Simulation summary

compound; symmetry; system; theory; largest atomic spin magnetic moment [μ_B]; strain energy [meV/atom]; σ_uniaxial (tensile > 0) [GPa]
Hf3VO8; C2/m; +1% uniaxial strain parallel to [010]; DFT-PBEsol; 0.804; 1.101; 3.156